According to DFT-HSE06, C on Si's site next to F on C's site in 4H-SiC [P63mc] (4H polytype, charge 0, spin 1/2, on the hexagonal site of Si and the quasi-cubic site of C, about Cs symmetry, nucleus: Si with 4 C at 1.88 to 1.90 Å, 2.64 Å from the atom with the most spin, mean of 2 alike) (remark: the isotropic part lacks core polarization) has a ²⁹Si isotropic hf coupling (Axx + Ayy + Azz)/3 of -60.5 MHz and an anisotropic part b of the silicon-29 hyperfine interaction (where A∥ = a + 2b) of -3.39 MHz. At the DD-PBE0 on HSE06 geometries level, a Sc_Si center in beta-Si3N4 (charge 0, spin 1/2, about Cs symmetry, nucleus: Si with 4 N at 1.71 to 1.74 Å, 1.74 Å from the atom with the most spin, the higher in isotropic coupling's size of 2 such) (remark: the isotropic part lacks core polarization) shows a ²⁹Si isotropic hf coupling (Axx + Ayy + Azz)/3 of 25.7 MHz and an anisotropic part b of the silicon-29 hyperfine interaction (where A∥ = a + 2b) of -0.23 MHz. According to r²SCAN on HSE06 geometries, Bi on Si's site next to a vacancy of Si in diamond cubic Si [Fd-3m] (charge +1, spin 1, about Cs symmetry, nucleus: Si with 3 Si at 2.34 to 2.36 Å and 1 Bi at 2.74 Å, 4.5 Å from the atom with the most spin, mean of 2 alike) (remark: the ground state is unsure; the isotropic part lacks core polarization) has a ²⁹Si isotropic hf coupling (Axx + Ayy + Azz)/3 of -33.2 MHz and an anisotropic part b of the silicon-29 hyperfine interaction (where A∥ = a + 2b) of -7.16 MHz.